Calculated properties

* TlMo3Te3 [#176], r2SCAN structure: r2SCAN + SOC + Boltzmann transport with a constant mean free path (remark: the same calculation in r2SCAN missed its lab check; without dispersion, so weakly bound layers or chains may lie too far apart; its Fermi surface is small, so slight doping could change this greatly; a component's sign depends on the scattering that is assumed; so anisotropic that a polycrystal's value can lie far from the mean; numerically unsure, as it hardly conducts in one direction) ordinary weak-field Hall coefficient at 295 K (negative if electron-like) (field along a) -165 ×10⁻¹⁰ m³/C, ordinary weak-field Hall coefficient at 295 K (negative if electron-like) (field along c) -834 ×10⁻¹⁰ m³/C, ordinary weak-field Hall coefficient at 295 K (negative if electron-like) (averaged over directions) -388 ×10⁻¹⁰ m³/C
* Al2Ti [#65], r2SCAN structure, axes a < c < b: r2SCAN + Boltzmann transport with a constant mean free path (remark: this method missed its lab check; the bands' parts of the mean Hall coefficient nearly cancel, so unequal scattering could change even its sign) ordinary weak-field Hall coefficient at 295 K (negative if electron-like) (field along a) -1.07 ×10⁻¹⁰ m³/C, ordinary weak-field Hall coefficient at 295 K (negative if electron-like) (field along b) -0.551 ×10⁻¹⁰ m³/C, ordinary weak-field Hall coefficient at 295 K (negative if electron-like) (field along c) 0.943 ×10⁻¹⁰ m³/C, ordinary weak-field Hall coefficient at 295 K (negative if electron-like) (averaged over directions) -0.227 ×10⁻¹⁰ m³/C
* Zr5Sn3S [#193], r2SCAN structure: PBEsol + Boltzmann transport with a constant relaxation time (remark: the same calculation in r2SCAN missed its lab check on Hall coefficients for a constant mean free path; a component's sign depends on the scattering that is assumed; so anisotropic that a polycrystal's value can lie far from the mean) ordinary weak-field Hall coefficient at 295 K (negative if electron-like) (field along a) 4.62 ×10⁻¹⁰ m³/C, ordinary weak-field Hall coefficient at 295 K (negative if electron-like) (field along c) 0.602 ×10⁻¹⁰ m³/C, ordinary weak-field Hall coefficient at 295 K (negative if electron-like) (averaged over directions) 3.28 ×10⁻¹⁰ m³/C
* fluorite-type PtSn2 [#225]: PBEsol + Boltzmann transport with electron-phonon scattering (remark: the same calculation in r2SCAN missed its lab check on Hall coefficients for a constant mean free path) ordinary weak-field Hall coefficient at 295 K (negative if electron-like) 2.53 ×10⁻¹⁰ m³/C, phonon-limited Hall mobility at 295 K 22 cm²/(V s)
* CaMo6S8 [#148], r2SCAN structure: HSE06 + Boltzmann transport with a constant mean free path (remark: the same calculation in r2SCAN missed its lab check) ordinary weak-field Hall coefficient at 295 K (negative if electron-like) (field along a) 11.5 ×10⁻¹⁰ m³/C, ordinary weak-field Hall coefficient at 295 K (negative if electron-like) (field along c) 8.89 ×10⁻¹⁰ m³/C, ordinary weak-field Hall coefficient at 295 K (negative if electron-like) (averaged over directions) 10.7 ×10⁻¹⁰ m³/C
* Ba3Ge5 [#63], r2SCAN structure, axes b < a < c: HSE06 + Boltzmann transport with a constant mean free path (remark: the same calculation in r2SCAN missed its lab check; a component's sign depends on the scattering that is assumed) ordinary weak-field Hall coefficient at 295 K (negative if electron-like) (field along a) 3.98 ×10⁻¹⁰ m³/C, ordinary weak-field Hall coefficient at 295 K (negative if electron-like) (field along b) 4.92 ×10⁻¹⁰ m³/C, ordinary weak-field Hall coefficient at 295 K (negative if electron-like) (field along c) -2.79 ×10⁻¹⁰ m³/C, ordinary weak-field Hall coefficient at 295 K (negative if electron-like) (averaged over directions) 2.04 ×10⁻¹⁰ m³/C
* α-Pt2Si, r2SCAN structure: LAK + Boltzmann transport with a constant mean free path (remark: the same calculation in r2SCAN missed its lab check; the mean Hall coefficient's sign depends on the scattering that is assumed; so anisotropic that a polycrystal's value can lie far from the mean) ordinary weak-field Hall coefficient at 295 K (negative if electron-like) (field along a) -0.305 ×10⁻¹⁰ m³/C, ordinary weak-field Hall coefficient at 295 K (negative if electron-like) (field along c) 0.834 ×10⁻¹⁰ m³/C, ordinary weak-field Hall coefficient at 295 K (negative if electron-like) (averaged over directions) 0.075 ×10⁻¹⁰ m³/C
* Ta2Se3 [#11], r2SCAN structure, axes b < a < c: LAK + Boltzmann transport with a constant mean free path (remark: the same calculation in r2SCAN missed its lab check; a component's sign depends on the scattering that is assumed; so anisotropic that a polycrystal's value can lie far from the mean) ordinary weak-field Hall coefficient at 295 K (negative if electron-like) (averaged over directions) 5.14 ×10⁻¹⁰ m³/C
* CaNi4Sn2 [#140], r2SCAN structure: r2SCAN + Boltzmann transport with a constant relaxation time (remark: this method missed its lab check on Hall coefficients for a constant mean free path; so anisotropic that a polycrystal's value can lie far from the mean) ordinary weak-field Hall coefficient at 295 K (negative if electron-like) (field along a) -0.380 ×10⁻¹⁰ m³/C, ordinary weak-field Hall coefficient at 295 K (negative if electron-like) (field along c) -3.38 ×10⁻¹⁰ m³/C, ordinary weak-field Hall coefficient at 295 K (negative if electron-like) (averaged over directions) -1.38 ×10⁻¹⁰ m³/C
* La3Tl5 [#63], r2SCAN structure, axes b < a < c: LAK + Boltzmann transport with a constant relaxation time (remark: the same calculation in r2SCAN missed its lab check on Hall coefficients for a constant mean free path) ordinary weak-field Hall coefficient at 295 K (negative if electron-like) (field along a) -3.37 ×10⁻¹⁰ m³/C, ordinary weak-field Hall coefficient at 295 K (negative if electron-like) (field along b) -5.35 ×10⁻¹⁰ m³/C, ordinary weak-field Hall coefficient at 295 K (negative if electron-like) (field along c) -8.80 ×10⁻¹⁰ m³/C, ordinary weak-field Hall coefficient at 295 K (negative if electron-like) (averaged over directions) -5.84 ×10⁻¹⁰ m³/C
* BaPdAs [P-6m2]: r2SCAN + Boltzmann transport with electron-phonon scattering (remark: this method missed its lab check on Hall coefficients for a constant mean free path; without dispersion, so weakly bound layers or chains may lie too far apart; so anisotropic that a polycrystal's value can lie far from the mean) ordinary weak-field Hall coefficient at 295 K (negative if electron-like) (field along a) 4.39 ×10⁻¹⁰ m³/C, ordinary weak-field Hall coefficient at 295 K (negative if electron-like) (field along c) 5.62 ×10⁻¹⁰ m³/C, ordinary weak-field Hall coefficient at 295 K (negative if electron-like) (averaged over directions) 4.80 ×10⁻¹⁰ m³/C, phonon-limited Hall mobility at 295 K (from the means over directions) 16 cm²/(V s)
* NbOsTe4 [#31], r2SCAN structure, axes a < b < c: PBEsol + Boltzmann transport with a constant mean free path (remark: the same calculation in r2SCAN missed its lab check; without dispersion, so weakly bound layers or chains may lie too far apart; so anisotropic that a polycrystal's value can lie far from the mean) ordinary weak-field Hall coefficient at 295 K (negative if electron-like) (field along a) 28.4 ×10⁻¹⁰ m³/C, ordinary weak-field Hall coefficient at 295 K (negative if electron-like) (field along b) 10.3 ×10⁻¹⁰ m³/C, ordinary weak-field Hall coefficient at 295 K (negative if electron-like) (field along c) 15.8 ×10⁻¹⁰ m³/C, ordinary weak-field Hall coefficient at 295 K (negative if electron-like) (averaged over directions) 18.2 ×10⁻¹⁰ m³/C
* L12 Pt3In [#221], r2SCAN structure: PBEsol + Boltzmann transport with a constant relaxation time (remark: the same calculation in r2SCAN missed its lab check on Hall coefficients for a constant mean free path) ordinary weak-field Hall coefficient at 295 K (negative if electron-like) 2.56 ×10⁻¹⁰ m³/C
* LaOs2Si2 [#139], r2SCAN structure: r2SCAN + SOC + Boltzmann transport with a constant relaxation time (remark: the same calculation in r2SCAN missed its lab check on Hall coefficients for a constant mean free path; so anisotropic that a polycrystal's value can lie far from the mean) ordinary weak-field Hall coefficient at 295 K (negative if electron-like) (field along a) 3.90 ×10⁻¹⁰ m³/C, ordinary weak-field Hall coefficient at 295 K (negative if electron-like) (field along c) 4.68 ×10⁻¹⁰ m³/C, ordinary weak-field Hall coefficient at 295 K (negative if electron-like) (averaged over directions) 4.16 ×10⁻¹⁰ m³/C
* LuNi2Al3 [#191], r2SCAN structure: PBEsol + Boltzmann transport with a constant relaxation time (remark: the same calculation in r2SCAN missed its lab check on Hall coefficients for a constant mean free path; the mean Hall coefficient's sign depends on the scattering that is assumed) ordinary weak-field Hall coefficient at 295 K (negative if electron-like) (field along a) 3.15 ×10⁻¹⁰ m³/C, ordinary weak-field Hall coefficient at 295 K (negative if electron-like) (field along c) -1.55 ×10⁻¹⁰ m³/C, ordinary weak-field Hall coefficient at 295 K (negative if electron-like) (averaged over directions) 1.59 ×10⁻¹⁰ m³/C
* E-phase TiNiSi, r2SCAN structure, axes b < a < c: r2SCAN + Boltzmann transport with a constant relaxation time (remark: this method missed its lab check on Hall coefficients for a constant mean free path) ordinary weak-field Hall coefficient at 295 K (negative if electron-like) (field along a) -153 ×10⁻¹⁰ m³/C, ordinary weak-field Hall coefficient at 295 K (negative if electron-like) (field along b) 41.7 ×10⁻¹⁰ m³/C, ordinary weak-field Hall coefficient at 295 K (negative if electron-like) (field along c) 0.542 ×10⁻¹⁰ m³/C, ordinary weak-field Hall coefficient at 295 K (negative if electron-like) (averaged over directions) -36.9 ×10⁻¹⁰ m³/C